{"compound": "substitutionally Cl-doped Zn2SnO4 (P4122) (6.25% of O sites, 3.1×10²¹ cm⁻³)", "system": "periodic array of neutral dopants, site beside 3 Zn and 1 Sn, at the undoped r2SCAN lattice, no spin-orbit coupling", "method": "TASK on r²SCAN geometries", "remark": "not checked against measurements", "EF − EC (rigid-band approximation, undoped host at the same electron concentration) [eV]": 1.801, "rigid-band DOS at EF of the host at the same n-type carrier concentration [per eV per cm³]": 3.8e+21}
{"compound": "amorphous multicomponent oxide with In, Ga and Zn cations in a mole ratio of 1:3:2", "system": "O atom (bonded to 1 In and 2 Zn at 1.89 to 2.04 Å), non-defective cell, melt-quench realization 8", "method": "LAK on r²SCAN geometries", "remark": "such values missed their lab check; a learned potential made the glass", "nuclear quadrupole coupling constant C_Q of ¹⁷O [MHz]": 5.17}
{"compound": "Si(100)-(2×1), with one H on each dimer atom", "system": "band of the bend of SiH bonded to three Si (2 modes per cell) at the reacting site before the step Si-H* + HfCl4 → Si-HfCl3* + HCl, 1.2 nm² cell", "method": "r²SCAN+rVV10", "remark": "not checked against measurements", "out-of-plane IR intensity per cell [km/mol]": 0.2}
{"compound": "rutile germanium dioxide", "space_group": "P42/mnm", "system": "substitutional vanadium impurity at the Ge site, net magnetization 1 μB (q = 0), 2 μB (q = -1)", "method": "DD-r²SCAN", "remark": "such values missed their lab check", "free-to-bound emission linewidth at 0 K (electron capture in charge state 0) [eV]": 0.66, "emission FWHM at 0 K for hole capture in charge state -1 [eV]": 0.66}
{"compound": "zinc-blende gallium phosphide", "system": "Cd_Ga–Cd_Ga, charge -1, spin 1/2, about C2v symmetry, nucleus: Cd with 4 P at 2.48 to 2.52 Å, part of the defect, 2.52 Å from the atom with the most spin, mean of 2 alike", "method": "DD-PBE0 on HSE06 geometries", "net spin within the atom's Voronoi cell [electrons]": 0.037}
{"compound": "Si2Cl6* on acac-precovered CoSi(100) (mixed Co–Si termination, 2.6 acac ligands/nm²)", "system": "1.56 nm² cell, acac: acetylacetonate", "method": "rev-vdW-DF2", "remark": "this method missed its lab check on clean surfaces", "adsorbate binding energy (negative = attractive) [eV]": -0.53}
{"compound": "Ti replacing Ni at a (101) twin boundary in NiSi (MnP-type)", "system": "0.99 solute atoms/nm²", "method": "GGA-PBEsol", "remark": "not checked against measurements; a lower structure may exist", "segregation energy at the most favourable site relative to the corresponding bulk NiSi site, negative if bound [eV]": -1.26}
{"compound": "interstitial O in amorphous In-Ga-Zn oxide (In:Ga:Zn = 3:1:1)", "system": "at a site where it rests at charge 0 as a peroxide ion, with O bonded to In at 2.23 Å, In at 2.26 Å, and O bonded to In at 2.08 Å, Ga at 2.14 Å, Fermi level at the conduction band minimum, against ½O2", "method": "r²SCAN", "remark": "a learned potential made the glass; not checked against measurements, and a related check on crystals missed; one site in one model; includes a lasting rearrangement of the glass", "energy of formation for charge state -2 [eV]": -0.32}
{"compound": "monoclinic ZrO2", "space_group": "P21/c", "system": "La on Zr's site next to N on O's site, charge -1, spin 1/2, on the O site with 4 Zr at a mean 2.21 Å, about C1 symmetry, nucleus: Zr with 6 O at 2.06 to 2.26 Å and 1 N at 2.28 Å, 2.28 Å from the atom with the most spin", "method": "HSE", "remark": "this charge is never the stable one; the isotropic part lacks core polarization", "⁹¹Zr anisotropic hyperfine coupling constant b (A∥ = a + 2b) [MHz]": 0.76}
{"compound": "rutile titanium dioxide", "space_group": "P42/mnm", "system": "point defect Pt_Ti, charge -1, spin 1/2, about D2h symmetry, nucleus: Pt with 6 O at 2.02 to 2.08 Å, part of the defect and with the most spin", "method": "PBEsol on HSE06 geometries", "remark": "transition-metal guests' couplings missed their lab check; much of the isotropic part may be the PAW potential's error; the orbital term is left out, and may be large", "¹⁹⁵Pt isotropic hyperfine constant [MHz]": -170}
{"compound": "amorphous indium gallium oxide with an atomic In:Ga ratio of 2:1", "system": "O atom (bonded to 2 In and 1 Ga; 3.95 Å from the defect) at an O vacancy holding two H (charge 0; as two H on metals; the missing O was bonded to 1 In and 2 Ga; nearest metals Ga at 2.0 Å, Ga at 2.1 Å, In at 2.4 Å, In at 2.9 Å and Ga at 3.6 Å)", "method": "r²SCAN", "remark": "not checked against measurements; a learned potential made the glass; with the core hole its sign may differ", "initial-state chemical shift of the O 1s binding energy from its mean in the defect-free film [eV]": 0.01, "initial-state O 1s core-level binding energy shift relative to the same atom in the defect-free structure [eV]": 0.02}
{"compound": "bare Ru(0001)", "system": "band of the skeletal bend at C bonded to two C and four Ru (mixed with the antisymmetric Ru-C stretch of C bonded to two C and four Ru; antisymmetric Ru-C stretch of CH bonded to two C and two Ru; one mode per cell) at the reacting site after the step RuCp2 → C10H9Ru* + H* (RuCp2 dissociates at a C-H bond of a ring), 1.0 nm² cell", "method": "GGA-PBEsol", "remark": "not checked against measurements; the product may have lower forms", "out-of-plane IR intensity per cell [km/mol]": 2.7}
{"compound": "reaction Co(iPr-dad)2(g) + 2 SiCl4(g) + 2 H2(g) → CoSi2(s) + 6 C2H4(g) + 4 HCN(g) + 8 HCl(g)", "system": "iPr-dad: 1,4-diisopropyl-1,4-diazabutadiene", "method": "optB88-vdW//rev-vdW-DF2", "remark": "this method missed its lab check, putting depositions too far uphill", "reaction energy (electronic) [eV]": 15.70, "Gibbs reaction energy at 200 °C, all gases at 1 bar each [eV]": 4.53, "Gibbs reaction energy at 300 °C, all gases at 1 bar each [eV]": 2.47, "Gibbs reaction energy at 400 °C, all gases at 1 bar each [eV]": 0.41}
{"compound": "amorphous Ga-Zn oxide (Ga:Zn = 2:1)", "system": "Ga atom (neighbours O at 1.80, 1.87 and 1.90 Å; H at 1.60 Å; nearest metal Ga at 2.83 Å; 1.6 Å from the defect) at an O vacancy holding one H (charge +1; as H on metal; the missing O was bonded to 2 Ga and 2 Zn; nearest metals Ga at 1.7 Å, Ga at 2.2 Å, Zn at 2.5 Å, Zn at 2.5 Å and Zn at 2.9 Å)", "method": "r²SCAN", "remark": "not checked against measurements; a learned potential made the glass; without the cell's charged background, about 0.2 eV higher per unit of positive charge; with the core hole its sign may differ", "initial-state chemical shift of the Ga 1s binding energy from its mean in the defect-free film [eV]": 0.33, "initial-state Ga 1s core-level binding energy shift relative to the same atom in the defect-free structure [eV]": 0.43}
{"compound": "amorphous multicomponent oxide with In, Ga and Zn cations in a mole ratio of 1:2:1", "system": "random O atom, no defects", "method": "LAK with a full core hole on r²SCAN geometries", "remark": "such values missed their lab check; a learned potential made the glass", "O K-edge absorption onset averaged over the 7 sites bonded to 2 In and 1 Ga (0.25 Mb threshold, 1 eV broadening, calibrated to the measured ZnO peak) [eV]": 531.79, "site-averaged O K-edge XANES onset energy (6 sites with 2 In, 1 Ga, and 1 Zn nearest neighbors, 0.25 Mb cross-section criterion, 1 eV broadening, energy scale aligned with the measured ZnO peak) [eV]": 532.10, "O K-edge absorption onset averaged over the 14 sites bonded to 1 In and 2 Ga (0.25 Mb threshold, 1 eV broadening, calibrated to the measured ZnO peak) [eV]": 532.36, "site-averaged O K-edge XANES onset energy (4 sites with 1 In, 2 Ga, and 1 Zn nearest neighbors, 0.25 Mb cross-section criterion, 1 eV broadening, energy scale aligned with the measured ZnO peak) [eV]": 532.66, "site-averaged O K-edge XANES onset energy (8 sites with 1 In, 1 Ga, and 1 Zn nearest neighbors, 0.25 Mb cross-section criterion, 1 eV broadening, energy scale aligned with the measured ZnO peak) [eV]": 531.81, "site-averaged O K-edge XANES onset energy (4 sites with 1 In, 1 Ga, and 2 Zn nearest neighbors, 0.25 Mb cross-section criterion, 1 eV broadening, energy scale aligned with the measured ZnO peak) [eV]": 532.26}
{"compound": "transformation of SiF3(CH2SiH3) plus H3PO4 into SiH3(CH3) plus SiF3(OP(O)(OH)2) under aqueous conditions", "system": "1 M undissociated species in pure water, implicit solvent only", "method": "ωB97M-V/C-PCM//B3LYP-D4", "remark": "checked against only a few measurements", "ΔG_rxn at 25 °C [kJ mol⁻¹]": -63.7}